Computed values

[r²SCAN+rVV10] ordered GaSe0.75S0.25 (C2/m), two-dimensional crystal, layer number N = 1 (remark: doubtful): electron affinity χ = 3.58 eV
[DFT-HSE06] SrRuGa, film with its surfaces parallel to the (101) planes, thickness t ≈ 8 Å (ordered-cell indices), Al substitution at the outermost Ga sites: electron work function = 3.50 eV
[DFT (LDA)] TaNbCu3Al3 (P4mm), point defect Au_Cu (next to 2 Al, 6 Cu, 2 Nb and 2 Ta), 1/12 substitution: electronic DOS in a window of about ±0.4 eV centered on the Fermi energy = 0.557 states/eV per atom
[DFT-HSE06] In7As5Sb2 (I-4m2), Pb substituting for In (site 4 of 4), 1 in 14: theoretical gap between the highest occupied and lowest unoccupied levels = 0.000 eV
[DFT-r2SCAN] KH (Fm-3m), neutral Cu interstitial, 32-atom cell, H-rich: defect formation energy = 2.35 eV
[DFT-PBEsol] Ta4V5WC5 (P3m1), point defect Zr_Ta (site 2 of 4), 25% Zr doping: electronic DOS in a window of about ±0.4 eV centered on the Fermi energy = 0.554 states/eV per atom
[TASK] ZnSeO3 (Pnma), point defect Bi_Zn, 1/8 substitution: net magnetic moment of the simulation cell (spin only) = 0.994 μ_B, largest on-site spin moment = 0.348 μ_B
[DFT-PBEsol] MgTl2SiTe4 (I-42m): effective mass of electrons = 0.31 m_0
[DFT-HSE06] Ca2Rh4AlSi3 (C222), point defect Sb_Si (4-fold site), 1/9 substitution: substitutional energy = 0.24 eV
[r²SCAN+D3(BJ)] CaGa3Al (I4mm): electronic DOS in a window of about ±0.4 eV centered on the Fermi energy = 0.217 states/eV per atom
[DFT-r2SCAN] BaZn2Al (R-3m): electronic DOS in a window of about ±0.4 eV centered on the Fermi energy = 0.596 states/eV per atom
[DFT (LDA)] YNi6Ge6 (P6/mmm): electronic DOS in a window of about ±0.4 eV centered on the Fermi energy = 0.546 states/eV per atom
[DFT-HSE06] KNbO3 (Pm), Zr substituting for K, 1 in 6: theoretical largest eigenvalue gap in the neighborhood of the Fermi level = 3.311 eV, theoretical gap between the highest occupied and lowest unoccupied levels = 0.000 eV
[DFT-r2SCAN] Sc2GaAlO6 (R-3): harmonic mean of the directional hole effective masses = 1.183 m_0, arithmetic mean of the Voigt and Reuss shear moduli = 93.89 GPa, isotropic Young's modulus in the Voigt–Reuss–Hill (VRH) scheme = 238.1 GPa, C11 = 381.2 GPa, C12 = 173.4 GPa, C13 = 73.21 GPa
[N12-SX] InAlAsSb(110) (Pmn21), 7.5 Å slab: theoretical bandgap = 1.80 eV
[DFT-HSE06] CoPd4 (C2/m): theoretical bandgap = 0.00 eV